pyrochlore Tm₂Ti₂O₇, vacancy on the O sublattice (V_O), on the 48f position with (x, y, z) = (0.42, 0.12, 0.12) by HSE06 (remark: further charges may be stable; 4f levels left out) => ε(2+/0) − Ev 3.70 eV, Ec − ε(2+/0) 0.71 eV